Computed values

Task: estimate the r2SCAN+rVV10 result for WF6 adsorbed on the graphite(0001) surface (coverage 0.77 per nm², intact).
Answer: minimum nonbonded W(ads)···C(surf) distance 4.00 Å and maximum change in W–F bond length upon adsorption 0.015 Å